Computed values

[r2SCAN+U] HgPuO4 in P21/c: energy of formation = -1.84 eV/atom
[r2SCAN+rVV10] Rb2ScPuTe4 in P2/m: energy of formation = -1.45 eV/atom
[r2SCAN] GaCu3Sc4 in No. 166: energy of formation = -0.38 eV/atom
[r2SCAN] MgCu2-type Rh2Ba: energy of formation = -0.15 eV/atom